When rhombohedral GaInLa₂O₆ (space group R3̄) is calculated with HSE06 (remark: doubtful: it includes the strain energy of another functional's geometry), the mixing enthalpy with respect to R3̄c LaGaO₃ and R3̄c LaInO₃ is 11.79 meV per atom.